DFT results

At the HSE06 on r2SCAN geometries level, a Zn atom (bonded to 4 O; 3.68 Å from the defect) at interstitial H (charge -1; as H on metal; nearest metals In at 1.8 Å, In at 2.8 Å, Ga at 3.0 Å, Zn at 3.2 Å and In at 3.3 Å) in amorphous InGaZnO4 of low density (5.24 g/cm³) (remark: such values missed their lab check; a learned potential made the glass; usually not the lowest form at this charge; includes a lasting rearrangement of the glass) shows a ⁶⁷Zn NQCC (C_Q) of -19.9 MHz.

At the HSE06 on r2SCAN geometries level, a Zn atom (bonded to 4 O and 1 H; to 4 O without the defect; 2.09 Å from the defect) at interstitial H (charge -1; as H on metal; nearest metals Ga at 1.6 Å, Zn at 2.1 Å, Zn at 3.0 Å, In at 3.2 Å and Zn at 3.3 Å) in amorphous In-Ga-Zn oxide (In:Ga:Zn = 1:1:2) (remark: such values missed their lab check; a learned potential made the glass; usually not the lowest form at this charge; includes a lasting rearrangement of the glass) shows a ⁶⁷Zn NQCC (C_Q) of -24.2 MHz.

At the HSE06 on r2SCAN geometries level, a Zn atom (bonded to 4 O; 3.81 Å from the defect) at an O vacancy holding one H (charge +1; as H on metal; the missing O was bonded to 1 In and 3 Zn; nearest metals Zn at 1.9 Å, In at 2.1 Å, Zn at 2.3 Å, Zn at 2.8 Å and Zn at 3.2 Å) in amorphous In-Zn oxide (In:Zn = 1:3) (remark: such values missed their lab check; a learned potential made the glass) shows a ⁶⁷Zn NQCC (C_Q) of 51.2 MHz.

According to HSE06 on r2SCAN geometries, a Zn atom (bonded to 4 O; to 5 O without the defect; 3.90 Å from the defect) at an O vacancy holding two H (charge +2; as one H on metal and a hydroxyl; the missing O was bonded to 2 Ga and 1 Zn; nearest metals Ga at 1.4 Å, Zn at 1.9 Å, Ga at 2.3 Å, Zn at 3.6 Å and Zn at 3.6 Å) in amorphous gallium zinc oxide with an atomic Ga:Zn ratio of 1:5 (remark: such values missed their lab check; a learned potential made the glass; includes a lasting rearrangement of the glass) has a ⁶⁷Zn NQCC (C_Q) of 25.7 MHz.